Formula	Case	Method	Remark	Electron affinity [eV]
plumbous oxide	ultrathin sheet	PBE	-	1.96
WSSe	ultrathin sheet	HSEsol	doubtful	3.34
tin(II) oxide	ultrathin sheet	PBE	-	2.35
GeSnSe₄	ultrathin sheet	PBE+D3(BJ)	-	5.69
AgP₂BiSe₆	ultrathin sheet, biaxial in-plane strain ε = -1.5%	PBE	doubtful	4.17
indium(II) selenide	ultrathin sheet	PW91	-	4.62
As₃In₂GaSe₆Te₃	ultrathin sheet, in the unit cell of Sb₃In₂GaSe₆Te₃	HSE06	doubtful	4.17
As₂Sb₂STe₅	ultrathin sheet	optB88-vdW	doubtful	5.18
YLuCl₆	ultrathin sheet	PBEsol	-	3.20
hafnium(IV) sulfide	ultrathin sheet, in the unit cell of TiS₂	PBE	-	5.40
GeSb₂Se₂Te₂	ultrathin sheet	HSE06	doubtful: the step to a band edge, which was taken from another method's bands, may not hold here	4.55
WS2	sheet	HSE06+SOC	-	3.67
BiAsSe₂Te	ultrathin sheet	PBE	doubtful	4.72
Sn₃MgO₄	ultrathin sheet, biaxial in-plane strain ε = -0.75%	HSE06	doubtful	1.78
germanium(II) selenide	ultrathin sheet	PBE	-	3.36
W2SeTe3	sheet	PBE	doubtful	3.74